polar Pca2₁ Hf0.5Zr0.5O2 with cation-site fractions of 3.12% Gd and 3.12% Ta, stress-free, one quasi-random Hf15Zr15GdTaO64 cell, uniform polarization reversal with the polar and spacer layers swapping roles by DFT (PBEsol) (remark: the same calculation in r2SCAN+rVV10 missed its lab check; another path to the same state is lower; real films switch at far lower fields) => forward-switching intrinsic Ec, from the steepest gradient of the energy–polarization path 14.6 MV/cm, intrinsic coercive field from the maximum slope of the switching path, backward 15.3 MV/cm
w-Al0.75Sc0.25N with 6.25% Ge and 2.08% compensating vacancies on the cation sublattice, stress-free, one quasi-random Al32Sc12Ge3N48 cell, uniform polarization reversal through the layered hexagonal structure by DFT-LDA (remark: the same calculation in r2SCAN+rVV10 missed its lab check; real films switch at far lower fields) => forward-switching intrinsic Ec, from the steepest gradient of the energy–polarization path 14.9 MV/cm, intrinsic coercive field from the maximum slope of the switching path, backward 14.9 MV/cm